Al(CH3)2Cp adsorbed on Al/Co-terminated CoAl(110); rev-vdW-DF2 (remark: some starts fell apart, so it may be short-lived); intramolecular Al–H bond length of the adsorbed species: 1.95 Å; intramolecular C–H bond length of the adsorbed species: 1.22 Å; longest intra-adsorbate C-C bond length: 1.55 Å